First-principles data

| crystal | case | functional | remark | result |
|---|---|---|---|---|
| bare (0001) face of ruthenium | reaction Ru(EtCp)(dmpd) → C14H19Ru* + H* (by C-H scission; Ru(EtCp)(dmpd) = (2,4-dimethylpentadienyl)(ethylcyclopentadienyl)ruthenium) at a full inhibitor layer of aniline (bound by aniline → C6H6N* + ½ H2; 1.9 per nm²), less one molecule per cell,, 1.57 nm² of surface per supercell | r2SCAN+rVV10 | - | d_TS(C–H), reacting atoms 1.49 Å; d_TS(H–Ru), reacting atoms 1.66 Å; d_TS(C–Ru), reacting atoms 2.07 Å |
| bare (110) face of tungsten | reaction Hf(NMe2)4 → C8H23HfN4* + H* (by C-H scission; Hf(NMe2)4 = tetrakis(dimethylamido)hafnium) at a full inhibitor layer of ethanol (bound by EtOH → C2H5O* + ½ H2; 6.7 per nm²), 1.48 nm² of surface per supercell | r2SCAN+rVV10 | an unconfirmed saddle; the inhibitors move aside, over an unknown barrier | d_TS(C–H), reacting atoms 1.79 Å; d_TS(H–W), reacting atoms 2.16 Å; d_TS(C–W), reacting atoms 3.10 Å |
| bare (111) face of copper | reaction Ru(EtCp)2 → C14H17Ru* + H* (by C-H scission; Ru(EtCp)2 = bis(ethylcyclopentadienyl)ruthenium) at a full inhibitor layer of pivalic acid (bound by tBuCOOH → C5H9O2* + ½ H2; 3.4 per nm²), 1.48 nm² of surface per supercell | r2SCAN+rVV10 | an unconfirmed saddle; the inhibitors move aside, over an unknown barrier | d_TS(C–H), reacting atoms 1.86 Å; d_TS(H–Cu), reacting atoms 1.60 Å; d_TS(C–Cu), reacting atoms 2.20 Å |
| bare (110) face of molybdenum | reaction Ru(EtCp)2 → C14H17Ru* + H* (by C-H scission; Ru(EtCp)2 = bis(ethylcyclopentadienyl)ruthenium) at a full inhibitor layer of pyridine (bound by pyridine → C5H4N* + ½ H2; 4.6 per nm²), 1.54 nm² of surface per supercell | r2SCAN+rVV10 | the inhibitors move aside, over an unknown barrier | d_TS(C–H), reacting atoms 1.61 Å; d_TS(H–Mo), reacting atoms 1.84 Å; d_TS(C–Mo), reacting atoms 2.36 Å |